Crystal & Symmetry & Case & Method & Remark & Result \\
\hline
ZnInGaO4 & R3m, no. 160 & beryllium replacing indium, ordered model, q = -1, Be relaxed off-site, without phonon–carrier scattering, n_def = 1×10²⁰ cm⁻³, isotropic average & PBEsol (partly with r2SCAN force constants) + T-matrix and Boltzmann transport & the same calculation in r2SCAN missed its lab check on dopants that give free carriers; the real, disordered material conducts heat much less well & lattice thermal conductivity at room temperature with defect scattering from the mass difference only 21.5 W/(m·K) \\
amorphous SiO2 surface at a coverage of 4.1 OH per nm² & - & surface O atom (bonded to Si, and to Hf of the adsorbate; 0.3 Å below the adsorbate-free surface's top heavy atom; one of 2 alike) beside the adsorbed product of the step O-H* + O-Hf(OH)3* → (O)2Hf(OH)2* + H2O (earlier: HfCl4 binds at O-H and loses Cl as HCl, then H2O replaces the grafted group's Cl with OH, releasing HCl (three times)), adsorption density 0.69 nm⁻² & r2SCAN ΔSCF on r2SCAN+rVV10 geometries & its lab check passed, but had no case like this; one small patch, and a learned potential made the glass; the surface is metastable, as it has a lower form; the product may have lower forms & O 1s binding energy (referenced to the vacuum level of the adsorbate-free surface, calibrated to one measured line) 537.18 eV; O 1s chemical shift referenced to the substrate's own O 1s line -1.03 eV; initial-state contribution to the substrate-referenced oxygen 1s binding-energy shift -0.67 eV; final-state relaxation term in BE(O 1s) − BE(substrate O 1s) -0.36 eV \\
TiN(111) surface with a full O monolayer at bulk-continuation N sites, one in three O present as O-H & - & reaction O-H* + MoO2Cl2 → O-MoO2Cl* + HCl, 0.93 nm² surface unit cell, gas-phase pressure of 10 Pa & transition-state theory on r2SCAN+rVV10 & this method missed its lab check on sticking probabilities; crowded by its periodic images; the adsorbed molecule is an ion; the path was followed in a higher electronic state & log10(r_net / s⁻¹) per site at 150 °C, competing reactions neglected 1.9; log10(r_net / s⁻¹) per site at 250 °C, competing reactions neglected 2.7; log10(r_net / s⁻¹) per site at 350 °C, competing reactions neglected 2.2; log10(r_net / s⁻¹) per site at 450 °C, competing reactions neglected 1.8 \\
wurtzite-type GaN with antimony substituted on 8.33% of the cation sites & - & zero stress, single Ga44Sb4N48 SQS, monodomain state & hybrid DFT (HSE06) & not checked against measurements & second-order elastic constant C11 306 GPa; second-order elastic constant C12 114 GPa; second-order elastic constant C13 100 GPa; second-order elastic constant C33 354 GPa; second-order elastic constant C44 89 GPa \\
exchange reaction RuF5(g) + BH3(g) → RuHF4(g) + BH2F(g) & - & - & r2SCAN-D4//ωB97X-D3(BJ) & not checked against measurements & ΔrH(298 K) -211.9 kJ/mol \\
H-passivated Ge(001)-(2×1) & - & neutral Sb atom on Ge's site, surface supercell of 1.28 nm² & RPBE//r2SCAN+rVV10 & r2SCAN+rVV10 missed its lab check & sixth-layer segregation energy, referenced to the ninth layer, negative if favourable -0.05 eV; segregation energy from the ninth atomic layer to the top atomic layer, with that site's H gone to the gas as ½ H2 (negative if favourable) -1.26 eV \\
bare Si(100), with buckled dimers (p(2×2)) & - & reaction Ge2H6 → GeH3* + GeH3*, 1.18 nm² cell, gas at 10 Pa & transition-state theory on HSE06-D3(BJ)//r2SCAN+rVV10 & r2SCAN+rVV10 missed its lab check on sticking probabilities; a lower path may exist; with estimated vibrations & log10[k(250 °C)/s⁻¹] for the adsorbed precursor state reacting 5.8 \\
beta-Si3N4 & P63/m & Mn on Si's site, in its lowest form at each charge & hybrid DFT (HSE06) & not checked against measurements & (-/2-) thermodynamic transition level above the valence band edge 2.91 eV; pressure coefficient of ε(-1/-2) − EV 26 meV/GPa; d(EC − ET)/dp, -1/-2 level -12 meV/GPa \\
4H-SiC(11-20) with all other sites capped by H & - & reaction C2H4(g) → C2H4* (addition to dangling bonds; one C atom bonds to each site) at two top atoms that surface each other across a trough (bare Si and bare C), surface supercell of 1.07 nm² & r2SCAN+rVV10 & not checked against measurements & E(product) − E(separated reactants) -3.69 eV \\
dissociative electron ionisation of an isolated WO2Br molecule giving neutral WOBr, O⁺ and 2 outgoing electrons & - & - & PBE0-D3(BJ)//ωB97X-D3(BJ) & not checked against measurements & thermochemical threshold Eth(0 K) 20.75 eV \\
gas-phase dissociation C3F8⁺ → n-C3F7⁺ + F & - & parent molecule: octafluoropropane & ωB97M-V//ωB97X-D3(BJ) & not checked against measurements & 0 K dissociation energy 2.17 eV \\
a-GaZnO (Ga:Zn = 1:1) & - & Ga atom (bonded to 4 O; 3.78 Å from the defect) at an O vacancy holding one H (charge -1; as H on metal; the missing O was bonded to 2 Ga and 2 Zn; nearest metals Ga at 1.5 Å, Ga at 1.6 Å, Zn at 1.9 Å, Zn at 2.4 Å and Zn at 2.9 Å) & DFT (r2SCAN) & not checked against measurements; a learned potential made the glass; metals trap two of the electrons, and in HSE06 such forms are almost never as stable as charge +1; without the cell's charged background, about 0.2 eV higher per unit of positive charge; with the core hole its sign may differ & initial-state chemical shift of the Ga 1s binding energy from its mean in the defect-free film 0.38 eV; Ga 1s binding energy shift without final-state effects, relative to the same atom in the absence of the defect 0.07 eV \\